DFT results

C2SSbTi4 [P-6m2] by r2SCAN → absorption cross section per particle volume (C_abs/V) for a small sphere immersed in water, 400 to 700 nm 18 μm²/μm³, absorption cross section per particle volume (C_abs/V) for a small sphere immersed in water, 700 to 1350 nm 5.1 μm²/μm³
Ca3Zn3Si [C2/m] by r2SCAN → absorption cross section per particle volume (C_abs/V) for a small sphere immersed in water, 400 to 700 nm 21 μm²/μm³, absorption cross section per particle volume (C_abs/V) for a small sphere immersed in water, 700 to 1350 nm 7.3 μm²/μm³
Ir4ScZr3 [Pmmm] by r2SCAN → absorption cross section per particle volume (C_abs/V) for a small sphere immersed in water, 400 to 700 nm 13 μm²/μm³, absorption cross section per particle volume (C_abs/V) for a small sphere immersed in water, 700 to 1350 nm 6.1 μm²/μm³
LiSrPdP2 [I-4m2] by r2SCAN → absorption cross section per particle volume (C_abs/V) for a small sphere immersed in water, 400 to 700 nm 14 μm²/μm³, absorption cross section per particle volume (C_abs/V) for a small sphere immersed in water, 700 to 1350 nm 15 μm²/μm³
NiSn4Sr [Cmcm] by r2SCAN → absorption cross section per particle volume (C_abs/V) for a small sphere immersed in water, 400 to 700 nm 15 μm²/μm³, absorption cross section per particle volume (C_abs/V) for a small sphere immersed in water, 700 to 1350 nm 3.4 μm²/μm³
Y3InO [P4/nmm] by r2SCAN → absorption cross section per particle volume (C_abs/V) for a small sphere immersed in water, 400 to 700 nm 23 μm²/μm³, absorption cross section per particle volume (C_abs/V) for a small sphere immersed in water, 700 to 1350 nm 5.1 μm²/μm³
CoRh4SnZn2 [P4/mmm] by r2SCAN → absorption cross section per particle volume (C_abs/V) for a small sphere immersed in water, 400 to 700 nm 14 μm²/μm³, absorption cross section per particle volume (C_abs/V) for a small sphere immersed in water, 700 to 1350 nm 4.6 μm²/μm³
AgMg4PdRh2 [R-3m] by r2SCAN → absorption cross section per particle volume (C_abs/V) for a small sphere immersed in water, 400 to 700 nm 24 μm²/μm³, absorption cross section per particle volume (C_abs/V) for a small sphere immersed in water, 700 to 1350 nm 5.6 μm²/μm³
AuBiPd6 [P4/mmm] by r2SCAN → absorption cross section per particle volume (C_abs/V) for a small sphere immersed in water, 400 to 700 nm 15 μm²/μm³, absorption cross section per particle volume (C_abs/V) for a small sphere immersed in water, 700 to 1350 nm 4.0 μm²/μm³
Al3Cu2Mg9Si7 [P-6] by r2SCAN → absorption cross section per particle volume (C_abs/V) for a small sphere immersed in water, 400 to 700 nm 7.0 μm²/μm³, absorption cross section per particle volume (C_abs/V) for a small sphere immersed in water, 700 to 1350 nm 3.9 μm²/μm³
Ti5Sb3S [P63/mcm] by r2SCAN → absorption cross section per particle volume (C_abs/V) for a small sphere immersed in water, 400 to 700 nm 16 μm²/μm³, absorption cross section per particle volume (C_abs/V) for a small sphere immersed in water, 700 to 1350 nm 5.6 μm²/μm³
FeY [P63/mmc] by r2SCAN+rVV10 → absorption cross section per particle volume (C_abs/V) for a small sphere immersed in water, 400 to 700 nm 16 μm²/μm³, absorption cross section per particle volume (C_abs/V) for a small sphere immersed in water, 700 to 1350 nm 5.9 μm²/μm³